Calculated properties

| formula | system | method | remark | result |
|---|---|---|---|---|
| clean Co(0001) single-crystal surface | ordered monolayer of the alkyne C20H38 (R-C≡CH → RCC* + ½ H2, R = octadecyl) | rev-vdW-DF2 | not checked against measurements; a small difference, which magnifies errors | ΔE per added molecule (3.81 → 4.76 molecules/nm², ΔE < 0 favorable) -3.5 eV; ΔE per added molecule (4.76 → 5.44 molecules/nm², ΔE < 0 favorable) -2.3 eV |
| clean Cu(110) single-crystal surface | ordered monolayer of the thiol C6H6S (R-SH → RS* + ½ H2, R = phenyl) | optB88-vdW on rev-vdW-DF2 geometries | not checked against measurements; without the metal adatoms that real thiolates bind; a thicker slab binds a little more weakly; a small difference, which magnifies errors; at one density or more, a ring has leant over, and binds through its carbons | ΔE per added molecule (3.19 → 3.72 molecules/nm², ΔE < 0 favorable) -1.6 eV |
| unmodified AlN (10-10) surface | ordered monolayer of the alcohol C8H18O (R-OH → RO* + H*, R = octyl, H* on a surface anion) | optB88-vdW on rev-vdW-DF2 geometries | not checked against measurements; a small difference, which magnifies errors | ΔE per added molecule (2.59 → 3.24 molecules/nm², ΔE < 0 favorable) -4.2 eV; ΔE per added molecule (3.24 → 4.32 molecules/nm², ΔE < 0 favorable) -4.1 eV |
| bare Ga<sub>2</sub>O<sub>3</sub>(010) in its β phase | ordered monolayer of the alcohol C10H5F17O (R-OH → RO* + H*, R = 1H,1H,2H,2H-perfluorodecyl, H* on a surface anion) | rev-vdW-DF2 | not checked against measurements; the uncoated surface has a lower, rebuilt form; a small difference, which magnifies errors; at one density or more, includes a rearrangement of the surface | ΔE per added molecule (1.46 → 2.91 molecules/nm², ΔE < 0 favorable) -2.2 eV |
| unmodified RuAl (110) surface | ordered monolayer of the alcohol C8H18O (R-OH → RO* + ½ H2, R = octyl) | BEEF-vdW on rev-vdW-DF2 geometries | not checked against measurements; r2SCAN+rVV10's magnetism here may be an artefact; a small difference, which magnifies errors | ΔE per added molecule (3.19 → 3.99 molecules/nm², ΔE < 0 favorable) -1.8 eV; ΔE per added molecule (3.99 → 5.32 molecules/nm², ΔE < 0 favorable) -0.2 eV |
| clean Al(111) single-crystal surface | ordered monolayer of the phosphonic acid C6H6F9O3P (R-PO(OH)2 → RPO3H* + ½ H2, R = 1H,1H,2H,2H-perfluorohexyl) | r²SCAN+rVV10 on rev-vdW-DF2 geometries | not checked against measurements; a thicker slab binds a little more weakly; a small difference, which magnifies errors | ΔE per added molecule (2.42 → 2.90 molecules/nm², ΔE < 0 favorable) -2.7 eV; ΔE per added molecule (2.90 → 3.63 molecules/nm², ΔE < 0 favorable) -3.8 eV |
| uncoated rutile-phase GeO<sub>2</sub>(110) | ordered monolayer of the sulfonic acid C8H18O3S (R-SO3H → RSO3* + H*, R = octyl, H* on a surface anion) | BEEF-vdW on rev-vdW-DF2 geometries | not checked against measurements; sensitive to the slab's thickness; a small difference, which magnifies errors; at one density or more, not every molecule is bonded to the surface | ΔE per added molecule (3.74 → 4.20 molecules/nm², ΔE < 0 favorable) 0.1 eV |
| clean Au(111) single-crystal surface | ordered monolayer of the alkyne C8H6 (R-C≡CH → RCC* + ½ H2, R = phenyl) | rev-vdW-DF2 | not checked against measurements; without the herringbone reconstruction; a small difference, which magnifies errors | ΔE per added molecule (3.43 → 3.92 molecules/nm², ΔE < 0 favorable) -0.1 eV; ΔE per added molecule (3.92 → 4.58 molecules/nm², ΔE < 0 favorable) -0.6 eV |